ordered SnAs1.5P0.5 (Imm2, orthorhombic); r2SCAN; volume 27.0 Å³/atom
PtTe4 (C2/m, monoclinic); r2SCAN+rVV10, from the optical spectrum; plasma energy of the free electrons 7.00 eV
ThTiO4 (I41/a); r2SCAN, of the electrons alone, at long wavelengths; birefringence 0.075; refractive index 2.190
Al3Cu9Si (P-43m, cubic); r2SCAN, from the optical spectrum; plasma energy of the free electrons 3.94 eV
SrCoSiH (P4/nmm), (101) surface, no spin; r2SCAN; work function 3.91 eV
ZnSiN2 (I-42d, tetragonal), temperature: 300, mass of: Si, mass: 72.6; Boltzmann equation in r2SCAN, with Si's mass set to 72.6; mean lattice thermal conductivity at 300 K by the Boltzmann equation in r2SCAN, with one element's mass changed 63.55 W/(m K); lattice thermal conductivity in its best direction at 300 K by the Boltzmann equation in r2SCAN, with one element's mass changed 70.01 W/(m K); lattice thermal conductivity in its worst direction at 300 K by the Boltzmann equation in r2SCAN, with one element's mass changed 60.33 W/(m K); ratio of the best direction's lattice thermal conductivity to the worst's at 300 K by the Boltzmann equation in r2SCAN, with one element's mass changed 1.16; mean lattice thermal conductivity with one isotope of each element at 300 K by the Boltzmann equation in r2SCAN, with one element's mass changed 67.84 W/(m K); mean width of the phonons, as a share of their frequency, at 300 K by the Boltzmann equation in r2SCAN, with one element's mass changed 0.71 %
BiPbNaSe3 (Imm2, orthorhombic); r2SCAN+rVV10; density 6.89 g/cm³; energy above competing phases 17 meV/atom; cohesive energy 3.26 eV/atom
CaAl3NO2F12 (C2/m, monoclinic); r2SCAN+rVV10; formation energy -3.23 eV/atom
BiCdSb (P1, triclinic); r2SCAN, intrinsic part, bands filled at 300 K; spin Hall conductivity in r2SCAN with the spin along its own flow 453 ħ/e S/cm; spin Hall conductivity in r2SCAN 417 ħ/e S/cm
MgLi3GeP3 (P2_1/m, monoclinic), nonmagnetic calculation; r2SCAN; density 2.35 g/cm³; cohesive energy 3.15 eV/atom
CaSiN2(101) (P2_12_12_1, orthorhombic); r2SCAN; surface energy 1.74 J/m2
MgAl2SiP4 (Pmn21), temperature: 300, grain: 20; HSE06; lattice thermal conductivity along c at 300 K by the Boltzmann equation in HSE06 34.99 W/(m K)